Calculated properties

According to PBEsol, a (10-10)-oriented surface of wurtzite LiBr (space group P63mc) (10.7 Å thin film) has a surface energy of 0.19 J/m². According to MS0, a (010)-oriented surface of orthorhombic Ag2SnSe3 (space group Fdd2) (19.2 Å thin film) (remark: doubtful: it includes the strain energy of another functional's geometry) has a surface energy of 0.27 J/m². According to PBEsol, a (100)-oriented surface of tetragonal AlHfNbO6 (space group P42nm) (7.0 Å thin film) has a surface energy of 1.25 J/m². At the HSE06 level, a (11-20)-oriented surface of rhombohedral KLuO2 (space group R-3m) (8.4 Å thin film) shows a surface energy of 1.24 J/m².